LAK on r²SCAN geometries predicts that an In atom (with a share of the trapped electrons; neighbours O at 2.04, 2.12 and 2.17 Å; nearest metal In at 2.77 Å; 2.07 Å from the defect) at an O vacancy (charge 0; the missing O was bonded to 2 In and 1 Zn; nearest metals In at 2.1 Å, In at 2.2 Å, Zn at 2.5 Å, Zn at 2.8 Å and Zn at 3.6 Å) in a-InGaZnO4 (low density, 4.75 g/cc) (remark: such values missed their lab check, which had only other elements; a learned potential made the glass) has a ¹¹⁵In quadrupolar coupling constant C_Q of -310 MHz and a quadrupolar asymmetry parameter ηQ of 0.18. r2SCAN gives an In atom (with a share of the trapped electrons; neighbours O at 2.12, 2.15 and 2.16 Å; nearest metal Zn at 3.12 Å; 3.01 Å from the defect) at interstitial H (charge -1; as a hydroxyl; nearest metals Zn at 2.6 Å, In at 2.7 Å, In at 2.8 Å, Zn at 2.9 Å and Zn at 2.9 Å) in indium zinc oxide (amorphous, 1 In per 3 Zn) (remark: such values missed their lab check, which had only other elements; a learned potential made the glass; it may ionize in a larger cell; metals trap two of the electrons, and in HSE06 such forms are almost never as stable as charge +1) a ¹¹⁵In quadrupolar coupling constant C_Q of 240 MHz and a quadrupolar asymmetry parameter ηQ of 0.64. LAK on r²SCAN geometries gives an In atom (bonded to 5 O and 1 H; to 5 O without the defect; 1.84 Å from the defect) at interstitial H (charge -1; as H on metal; nearest metals Zn at 1.7 Å, In at 1.8 Å, Zn at 2.5 Å, In at 2.8 Å and Zn at 3.3 Å) in indium zinc oxide (amorphous, 1 In per 1 Zn) (remark: such values missed their lab check, which had only other elements; a learned potential made the glass; usually not the lowest form at this charge) a ¹¹⁵In quadrupolar coupling constant C_Q of 316 MHz. r2SCAN gives an In atom (bonded to 6 O; 2.60 Å from the defect) at interstitial H (charge -1; as a hydroxyl; nearest metals In at 2.6 Å, In at 2.6 Å, In at 2.6 Å, In at 2.7 Å and In at 3.4 Å) in amorphous indium gallium zinc oxide with an atomic ratio of In:Ga:Zn = 10:1:1 (remark: such values missed their lab check, which had only other elements; a learned potential made the glass; it may ionize in a larger cell; metals trap two of the electrons, and in HSE06 such forms are almost never as stable as charge +1) a ¹¹⁵In quadrupolar coupling constant C_Q of 113 MHz and a quadrupolar asymmetry parameter ηQ of 0.49. LAK on r²SCAN geometries gives an In atom (bonded to 5 O at 2.07 to 2.24 Å) in indium zinc oxide (amorphous, 5 In per 1 Zn) (defect-free, quenched sample 2) (remark: such values missed their lab check, which had only other elements; a learned potential made the glass) a ¹¹⁵In quadrupolar coupling constant C_Q of 375 MHz. LAK on r²SCAN geometries predicts that an In atom (bonded to 6 O at 2.13 to 2.35 Å) in amorphous In-Ga-Zn oxide (In:Ga:Zn = 3:1:2) (defect-free, quenched sample 2) (remark: such values missed their lab check, which had only other elements; a learned potential made the glass) has a ¹¹⁵In quadrupolar coupling constant C_Q of -142 MHz. r2SCAN predicts that an In atom (bonded to 5 O; 3.11 Å from the defect) at interstitial H (charge -1; as a hydroxyl; nearest metals Zn at 2.6 Å, In at 2.8 Å, In at 2.9 Å, In at 3.1 Å and In at 3.1 Å) in amorphous indium gallium zinc oxide with an atomic ratio of In:Ga:Zn = 5:1:3 (remark: such values missed their lab check, which had only other elements; a learned potential made the glass; metals trap two of the electrons, and in HSE06 such forms are almost never as stable as charge +1; includes a lasting rearrangement of the glass) has a ¹¹⁵In quadrupolar coupling constant C_Q of 382 MHz and a quadrupolar asymmetry parameter ηQ of 0.69. r2SCAN predicts that an In atom (bonded to 6 O at 2.07 to 2.41 Å) in amorphous indium gallium zinc oxide with an atomic ratio of In:Ga:Zn = 1:1:2 (defect-free, quenched sample 3) (remark: such values missed their lab check, which had only other elements; a learned potential made the glass) has a ¹¹⁵In quadrupolar coupling constant C_Q of 299 MHz and a quadrupolar asymmetry parameter ηQ of 0.37. HSE06 on r²SCAN geometries gives an In atom (bonded to 5 O; 3.58 Å from the defect) at an O vacancy holding one H (charge +1; as H on metal; the missing O was bonded to 3 In; nearest metals In at 2.0 Å, In at 2.2 Å, In at 2.5 Å, In at 3.2 Å and In at 3.7 Å) in amorphous In2O3 (remark: such values missed their lab check, which had only other elements; a learned potential made the glass) a ¹¹⁵In quadrupolar coupling constant C_Q of -242 MHz. r2SCAN gives an In atom (bonded to 6 O at 2.09 to 2.45 Å) in amorphous indium gallium zinc oxide with an atomic ratio of In:Ga:Zn = 4:2:3 (defect-free, quenched sample 2) (remark: such values missed their lab check, which had only other elements; a learned potential made the glass) a ¹¹⁵In quadrupolar coupling constant C_Q of 203 MHz and a quadrupolar asymmetry parameter ηQ of 0.71. r2SCAN predicts that an In atom (bonded to 5 O; to 6 O without the defect; 2.59 Å from the defect) at an O vacancy holding two H (charge +2; as one H on metal and a hydroxyl; the missing O was bonded to 4 In; nearest metals In at 2.1 Å, In at 2.2 Å, In at 2.7 Å, In at 3.1 Å and In at 3.5 Å) in indium zinc oxide (amorphous, 2 In per 1 Zn) (remark: such values missed their lab check, which had only other elements; a learned potential made the glass; the sign means little, as η is near 1) has a ¹¹⁵In quadrupolar coupling constant C_Q of -160 MHz and a quadrupolar asymmetry parameter ηQ of 0.92. r2SCAN predicts that an In atom (bonded to 6 O; 3.62 Å from the defect) at an O vacancy (charge 0; the missing O was bonded to 1 In and 2 Zn; nearest metals In at 1.2 Å, Zn at 2.3 Å, Zn at 2.4 Å, In at 3.0 Å and Zn at 3.1 Å) in amorphous indium gallium zinc oxide with an atomic ratio of In:Ga:Zn = 2:1:3 (remark: such values missed their lab check, which had only other elements; a learned potential made the glass; includes a lasting rearrangement of the glass) has a ¹¹⁵In quadrupolar coupling constant C_Q of -233 MHz and a quadrupolar asymmetry parameter ηQ of 0.29. r2SCAN predicts that an In atom (bonded to 6 O; 2.71 Å from the defect) at interstitial H (charge +1; as a hydroxyl; nearest metals Zn at 2.3 Å, In at 2.6 Å, In at 2.7 Å, In at 2.9 Å and In at 2.9 Å) in amorphous In-Ga-Zn oxide (In:Ga:Zn = 2:1:1) (remark: such values missed their lab check, which had only other elements; a learned potential made the glass) has a ¹¹⁵In quadrupolar coupling constant C_Q of 128 MHz and a quadrupolar asymmetry parameter ηQ of 0.72. HSE06 on r²SCAN geometries gives an In atom (bonded to 6 O; 3.76 Å from the defect) at an O vacancy holding two H (charge 0; as two H on metals; the missing O was bonded to 3 In and 1 Ga; nearest metals In at 2.2 Å, In at 2.2 Å, In at 2.2 Å, Ga at 2.3 Å and In at 3.1 Å) in amorphous indium gallium zinc oxide with an atomic ratio of In:Ga:Zn = 4:1:1 (remark: such values missed their lab check, which had only other elements; a learned potential made the glass) a ¹¹⁵In quadrupolar coupling constant C_Q of 214 MHz. LAK on r²SCAN geometries gives an In atom (bonded to 5 O; to 6 O without the defect; 2.30 Å from the defect) at an O vacancy (charge 0; the missing O was bonded to 2 In and 2 Ga; nearest metals Ga at 1.5 Å, In at 1.9 Å, In at 2.3 Å, Ga at 2.5 Å and Ga at 3.4 Å) in indium gallium oxide (amorphous, 1 In per 2 Ga) (remark: such values missed their lab check, which had only other elements; a learned potential made the glass) a ¹¹⁵In quadrupolar coupling constant C_Q of 280 MHz. r2SCAN gives an In atom (bonded to 5 O; to 6 O without the defect; 2.76 Å from the defect) at an O vacancy (charge 0; the missing O was bonded to 3 In and 1 Ga; nearest metals In at 1.7 Å, Ga at 1.7 Å, In at 2.6 Å, In at 2.8 Å and In at 3.5 Å) in amorphous indium gallium zinc oxide with an atomic ratio of In:Ga:Zn = 3:1:1 (remark: such values missed their lab check, which had only other elements; a learned potential made the glass) a ¹¹⁵In quadrupolar coupling constant C_Q of 305 MHz and a quadrupolar asymmetry parameter ηQ of 0.31.